First-principles data

Within r²SCAN molecular dynamics, the recoil ejection of F from the surface of initially clean Al(110) with 13.3 F atoms added per nm² (0.90 nm² slab at 0 K, outermost F with 1 bond to substrate Al, launched at 9.392 eV along the outward normal, single run) is found to have a force on fluorine directed back towards the surface at 5.65 fs of 3.90 eV/Å, a force on fluorine directed back towards the surface at 11.98 fs of 3.87 eV/Å, a force on fluorine directed back towards the surface at 18.04 fs of 3.23 eV/Å, a force on fluorine directed back towards the surface at 26.5 fs of 1.96 eV/Å, a force on fluorine directed back towards the surface at 36.17 fs of 1.06 eV/Å and a force on fluorine directed back towards the surface at 48.54 fs of 0.47 eV/Å.